[DFT (PBEsol)] SrMgZrPt2 (I-4m2), on the lattice of SrMgTiPt2: theoretical band gap = 0.0 eV
[hybrid DFT (HSE06)] Ag2K2SeTe (No. 187): volume = 30 Å³/atom
[DFT (r2SCAN)] CdF6Pb (No. 148), in the ZnPbF6 lattice: static permittivity = 9
[HSE12] SnO2 (Pbca): theoretical band gap = 3.6 eV; vs measured: SnO2 (phase not stated): band gap = 3.6 eV (macroscopic bulk)